MgGa2Se2Te2 [P1], Cu substituting for Mg, 1 in 5 | r2SCAN meta-GGA | unit-cell parameter a: 5.925 Å | cell length b: 5.969 Å | unit-cell parameter c: 6.927 Å | average nearest-neighbor distance at the 4-coordinate dopant site: 2.511 Å | ΔV/V (per-atom volumes): -1.895 %